Formula  Case  Theory  Remark  Enthalpy at 298 K relative to the separated reactants [kJ/mol]
gas-phase ligand-exchange intermediate (reactants IrCl(CO)₃ + SiH(CH₃)₃, products IrH(CO)₃ + SiCl(CH₃)₃)  singlet, whose only reacting bonds are the old Ir-Cl and the new Ir-H  PW6B95-D3(BJ)//ωB97X-D3(BJ)  not checked against measurements  -47.7
Rh(Me-amd)(CO)·SiH₂Cl₂ reactant complex preceding gas-phase oxidative addition to give RhH(Me-amd)(SiHCl₂)(CO)  singlet; Me-amd: N,N'-dimethylacetamidinate  PW6B95-D3(BJ)//ωB97X-D3(BJ)  not checked against measurements  -92.8
the reactant complex of the gas-phase ligand exchange Sn(N(CH3)2)4 + Zn(C2H5)2 → Sn(N(CH3)2)3(C2H5) + Zn(N(CH3)2)(C2H5)  singlet  ωB97M-V//ωB97X-D3(BJ)  not checked against measurements  -54.9
the reactant complex of the gas-phase protolysis Si(CH3)4 + HI → SiI(CH3)3 + CH4  singlet  PBE0-D3(BJ)//ωB97X-D3(BJ)  not checked against measurements  -3.7
reactant complex of the gas-phase reaction Ru(dmpd)2 + Si(OH)(NH2)3 → Ru(OSi(NH2)3)(dmpd) + Hdmpd  singlet; second reactant: a molecular model of a silanol on nitride; surface modeled: silicon nitride; Hdmpd: 2,4-dimethyl-1,3-pentadiene, dmpd: 2,4-dimethylpentadienyl  ωB97M-V//ωB97X-D3(BJ)  not checked against measurements  -23.7
gas-phase ligand-exchange intermediate (reactants NbH₂Cl₃ + BH₃, products NbH₃Cl₂ + BH₂Cl)  singlet, with both the old and the new bonds  PW6B95-D3(BJ)//ωB97X-D3(BJ)  not checked against measurements  -105.1
gas-phase ligand-exchange intermediate (reactants W(CH₃)Cl₄ + Al(CH₃)₃, products W(CH₃)₂Cl₃ + Al(CH₃)₂Cl)  doublet, with both the old and the new bonds  PW6B95-D3(BJ)//ωB97X-D3(BJ)  not checked against measurements; strong spin-orbit coupling is left out  -85.5
precursor complex in the gas-phase ligand metathesis of RuF₅ with Al(C₂H₅)₃ giving Ru(C₂H₅)F₄ and Al(C₂H₅)₂F  quartet  r2SCAN-D4//ωB97X-D3(BJ)  not checked against measurements  -227.6
product complex for the gas-phase ligand-exchange reaction RuF₅ + SiCl₄ → RuClF₄ + SiCl₃F  quartet  PW6B95-D3(BJ)//ωB97X-D3(BJ)  not checked against measurements  -158.1
an intermediate of the gas-phase protolysis Ta(NH2)I4 + NH3 → Ta(NH2)2I3 + HI  singlet, whose only reacting bonds are the old H-N and the new Ta-N  ωB97M-V//ωB97X-D3(BJ)  not checked against measurements  -3.3
the reactant complex of the gas-phase ligand exchange TiH3I + AlH3 → TiH4 + AlH2I  singlet  PBE0-D3(BJ)//ωB97X-D3(BJ)  not checked against measurements  -199.4
reactant adduct in the vapor-phase protolysis step WO₂Cl₂ + CH₃SH → WO₂(CH₃S)Cl + HCl  singlet  ωB97M-V//ωB97X-D3(BJ)  not checked against measurements  -41.4
reactant complex of the gas-phase oxygen transfer MoBr₄ + N₂O → MoOBr₄ + N₂  triplet  PW6B95-D3(BJ)//ωB97X-D3(BJ)  not checked against measurements  -9.5
intermediate of the gas-phase ligand exchange Ir(acac)(CO)2 + GeH4 → IrH(CO)2 + GeH3OC(CH3)(CHC(CH3)(O))  singlet, whose only reacting bonds are the old Ir-O and the new Ir-H, off the path; acac: acetylacetonate  ωB97M-V//ωB97X-D3(BJ)  not checked against measurements  -38.8
reactant complex of the gas-phase abstraction Rh(C2H4)2(acac) + NH2 → Rh(CH3C(O)CHC(CH2)O)(C2H4)2 + NH3  doublet; acac: acetylacetonate  r2SCAN-D4//ωB97X-D3(BJ)  not checked against measurements  -62.7
product complex of the gas-phase reaction MoH2Cp2 + Si(NH2)4 → MoH2(NH2)Cp + Si(NH2)3(cyclo[CHCHCHCHCH])  singlet; second reactant: a molecular model of an amino group; surface modeled: silicon nitride  r2SCAN-D4//ωB97X-D3(BJ)  not checked against measurements  165.0
pre-reaction complex of the gas-phase protonolysis Ta(N(CH₃)₂)5 + HCOOH → Ta(N(CH₃)₂)4(HCOO) + HN(CH₃)₂  singlet  r2SCAN-D4//ωB97X-D3(BJ)  not checked against measurements  -42.9
product complex of the gas-phase silylation Rh(MeCp)(chd) + SiH4 → Rh(SiH3)(chd) + MeCpH  singlet; MeCpH: 1-methylcyclopentadiene, chd: 1,3-cyclohexadiene  PBE0-D3(BJ)//ωB97X-D3(BJ)  not checked against measurements  6.2
the reactant complex of the gas-phase ligand exchange IrCl3 + SiH(CH3)3 → IrHCl2 + SiCl(CH3)3  triplet  ωB97M-V//ωB97X-D3(BJ)  not checked against measurements; strong spin-orbit coupling is left out  -126.6
product complex for the gas-phase ligand-exchange reaction MoF₆ + In(CH₃)₃ → Mo(CH₃)F₅ + In(CH₃)₂F  singlet  r2SCAN-D4//ωB97X-D3(BJ)  not checked against measurements  -116.4
intermediate of the gas-phase ligand exchange Sc(Me-amd)Cp2 + BH3 → ScHCp2 + BH2N(C(CH3)(NCH3))(CH3)  singlet, with both the old and the new bonds; Me-amd: N,N'-dimethylacetamidinate  PW6B95-D3(BJ)//ωB97X-D3(BJ)  not checked against measurements  -165.7
the reactant complex of the gas-phase protolysis Cu(dmap)2 + HN(CH3)2 → Cu(N(CH3)2)(dmap) + Hdmap  doublet; Hdmap: 1-dimethylamino-2-propanol, dmap: 1-dimethylamino-2-propoxide  PBE0-D3(BJ)//ωB97X-D3(BJ)  not checked against measurements  -30.7
product complex for the gas-phase ligand-exchange reaction TiF₄ + SiCl(CH₃)₃ → TiClF₃ + SiF(CH₃)₃  singlet  ωB97M-V//ωB97X-D3(BJ)  not checked against measurements  -43.7
gas-phase ligand-exchange intermediate (reactants W(CH₃)₆ + AlH₃, products WH(CH₃)₅ + AlH₂(CH₃))  singlet, with both the old and the new bonds  ωB97M-V//ωB97X-D3(BJ)  not checked against measurements  -114.9
product complex of the gas-phase ligand exchange Ni(dmap)2 + AlH3 → NiH(dmap) + AlH2(dmap)  singlet; dmap: 1-dimethylamino-2-propoxide  r2SCAN-D4//ωB97X-D3(BJ)  not checked against measurements; spin-contaminated  -297.0
reactant complex of the gas-phase reaction Ru(C2H5)Cp(CO)2 + Si(OH)(OSiH3)3 → Ru(OSi(OSiH3)3)Cp(CO)2 + C2H6  singlet; second reactant: a molecular model of a lone silanol; surface modeled: silica  PBE0-D3(BJ)//ωB97X-D3(BJ)  not checked against measurements  -28.5
product complex of the gas-phase reaction Sc(N(CH₃)₂)3 + Si₂H₆ → Sc(N(CH₃)₂)2(SiH₃) + SiH₃N(CH₃)₂ (silylation)  singlet  ωB97M-V//ωB97X-D3(BJ)  not checked against measurements  -84.6
the product complex of the gas-phase protolysis Mo((CH3)3CN)2(N(CH3)2)2 + HI → Mo((CH3)3CN)2(N(CH3)2)I + HN(CH3)2  singlet  PW6B95-D3(BJ)//ωB97X-D3(BJ)  not checked against measurements  -139.6
the reactant complex of the gas-phase ligand exchange CuI + BCl3 → CuCl + BCl2I  singlet  ωB97M-V//ωB97X-D3(BJ)  not checked against measurements  -63.4
reactant adduct in the vapor-phase protolysis step In(NH₂)₂F + NH₃ → In(NH₂)₃ + HF  singlet  ωB97M-V//ωB97X-D3(BJ)  not checked against measurements  -89.4
the product complex of the gas-phase protolysis SiF(NH2)3 + NH3 → Si(NH2)4 + HF  singlet  PBE0-D3(BJ)//ωB97X-D3(BJ)  not checked against measurements  34.8
reactant complex of the gas-phase ligand exchange AlH(CH3)2 + Si(CH3)3(N(CH3)2) → Al(N(CH3)2)(CH3)2 + SiH(CH3)3  singlet  PW6B95-D3(BJ)//ωB97X-D3(BJ)  not checked against measurements  -109.8